{"compound": "TiGe", "space_group": "Cmcm", "method": "DFT-r2SCAN", "real part ε1 of the complex permittivity for 633 nm light": -0.21, "imaginary part of the dielectric function at 633 nm": 19}
{"compound": "Sr2Mo2N5", "space_group": "Pmm2", "method": "DFT-r2SCAN", "molybdenum 4d occupation number per atom": 4.0, "mean energy of the filled molybdenum 4d states measured from the Fermi level [eV]": -5.05, "nitrogen 2p occupation number per atom": 4.2, "mean energy of the filled nitrogen 2p states measured from the Fermi level [eV]": -4.01}
{"compound": "YMnAl2", "space_group": "Cmcm", "method": "DFT-r2SCAN", "hyperbolic bandwidth [eV]": 0.00, "mean interband ε″ (800–2500 nm)": 24}
{"compound": "CsCaCuF6", "space_group": "Imma, #74", "method": "DFT-r2SCAN", "effective mass of holes in the c direction [m_e]": 7.7, "b-axis hole mass mh,b [m_e]": 12}